Calculated properties

When CH2OH(a) → HCHO(a) + H(a) on the Al-terminated (10-11) face of Ni2Al3 is calculated with rev-vdW-DF2, the d(O–H) at the transition state for the bond being cleaved is 1.36 Å, the ν_imag of the transition state (magnitude, slab frozen) is 1387 cm⁻¹, the net QTAIM charge on the adsorbate in the transition state is -1.53 e and the ZPE difference between transition state and initial state is -0.19 eV.
When H transfer from H2O2* to dmap*, giving Hdmap* and OOH*, on Cu(111) (Hdmap: 1-dimethylamino-2-propanol, dmap: 1-dimethylamino-2-propoxide) is calculated with rev-vdW-DF2, the d(O–H) at the transition state for the bond being cleaved is 1.18 Å, the transition-state O–H distance for the bond being formed is 1.25 Å, the ν_imag of the transition state (magnitude, slab frozen) is 339 cm⁻¹, the net QTAIM charge on the adsorbate in the transition state is -0.64 e and the ZPE difference between transition state and initial state is -0.11 eV.